DFT results

When C₇H₇FO₄ (P1̄) is calculated with rVV10, the Voigt–Reuss–Hill shear modulus is 5.25 GPa, the Hill-averaged Young's modulus is 13.67 GPa and the isotropic Poisson ratio (VRH) is 0.302. We ran GGA-PBEsol on Pd2CuGe (Fm-3m) (remark: without LO-TO splitting) and found that its highest-frequency Γ mode without LO–TO splitting is 196 cm⁻¹. When silver antimony ditelluride (Cmmm) is calculated with OFR2, the N(E) within ~0.2 eV of E_F is 0.407 states/eV per atom and the Fermi-surface average of v_F is 7.718 10⁵ m/s. We ran r²SCAN on SrIr₂O₆ (strontium iridium oxide) (P3̄1m) (uniaxially strained by +2.25% along [0001]) and found that its V/N is 14.3 Å³/atom. When Ba₄MnCuSi₆ (barium manganese copper silicide) (Fmm2) is calculated with SevenNet-0 (machine-learned potential) (remark: not the ground state), the incompressibility is 45 GPa. We ran MACE-MPA-0 (machine-learned potential) on Sn3PbO8 (Pm) (+2% biaxial strain in the (001) plane) and found that its energy difference ΔE with respect to the unstrained lattice is 3.297 meV atom⁻¹ and its average in-plane normal stress (+ tensile, − compressive) is 2.072 GPa. We ran r2SCAN+rVV10 on ZrCu₂Sb (zirconium copper antimonide) (P6₃/mmc) and found that its N(E) within ~0.2 eV of E_F is 0.537 states/eV per atom. We ran OFR2 on CoPt2Pd (P4/mmm) (spins up-down-up-down) and found that its magnetization M is 0.00 μB per atom.